First-principles data

When a Cr atom (in C4CrO4; bonded to 4 C, and to 3 Rh of the surface) of reacted Cr(CO)6 (split into C4CrO4 (on Rh) and 2 × CO (on Rh)) on uncovered (111) face of rhodium (adsorption density 1.01 nm⁻²) is calculated with PBEsol ΔSCF on r²SCAN+rVV10 geometries (remark: its lab check passed, but had no case like this; its calibration, in a metal, may not carry over; other products may be lower; less sure for a transition metal in a compound), the Cr 2p3/2 binding energy (referenced to the Fermi level, calibrated to one measured line) is 573.88 eV.